Calculated properties

Calculations on cyclo-CH$_2$CH$_2$CH$_2$CHCH adsorbed on the Hf/N-terminated HfN(100) surface with rev-vdW-DF2 yield a change in zero-point energy upon adsorption of -0.08 eV, a net atoms-in-molecules (AIM) charge of the adsorbate of -1.12 e, an adsorption-induced work function change at a coverage of one adsorbate per 1.03 nm² of 0.31 eV and a top harmonic vibrational frequency of the adsorbed species of 2967 cm^-1. With rev-vdW-DF2, we obtain for SiH(CH$_3$)$_3$ on the (111) surface of platinum a change in zero-point energy upon adsorption of -0.05 eV, a net atoms-in-molecules (AIM) charge of the adsorbate of 0.05 e, an adsorption-induced work function change at a coverage of one adsorbate per 1.29 nm² of -0.26 eV and a top harmonic vibrational frequency of the adsorbed species of 3023 cm^-1. With rev-vdW-DF2, we obtain for Al(N(CH3)2)2(CH3O) adsorbed on Al-terminated D023-ZrAl3(110) a change in zero-point energy upon adsorption of 0.06 eV, a net atoms-in-molecules (AIM) charge of the adsorbate of -1.24 e, an adsorption-induced work function change at a coverage of one adsorbate per 1.47 nm² of -0.94 eV and a top harmonic vibrational frequency of the adsorbed species of 3026 cm^-1. With rev-vdW-DF2, we obtain for cyclo-CH$_2$CH$_2$CH$_2$CH$_2$CH$_2$CH$_2$ adsorbed on the Si/Ti-terminated Ti$_5$Si$_3$(0001) surface (remark: the program warned about an electronic state) a change in zero-point energy upon adsorption of -0.05 eV, a net atoms-in-molecules (AIM) charge of the adsorbate of -0.04 e, an adsorption-induced work function change at a coverage of one adsorbate per 1.44 nm² of -0.61 eV and a top harmonic vibrational frequency of the adsorbed species of 2982 cm^-1. With rev-vdW-DF2, we obtain for Al(C$_2$H$_5$)$_3$ on η2-CuAl(001), Al/Cu termination, axes chosen so that b < c < a (remark: some starts fell apart, so it may be short-lived) a change in zero-point energy upon adsorption of 0.01 eV, a net atoms-in-molecules (AIM) charge of the adsorbate of -0.30 e, an adsorption-induced work function change at a coverage of one adsorbate per 1.23 nm² of -0.36 eV and a top harmonic vibrational frequency of the adsorbed species of 3017 cm^-1.